First-principles data

formula	symmetry	system	functional	calculated smallest direct gap [eV]
Pb3S2Se	Immm	-	DFT-HSE06	0.829
CaMg2S3	Immm	(010) slab, slab thickness = 13.5 Å	HISS	4.698
Li5CuO4	C2/m	(100) slab, slab thickness = 8.9 Å	HSEsol	2.408
K5H4F	Immm	(100) slab, slab thickness = 3.9 Å	HISS	3.968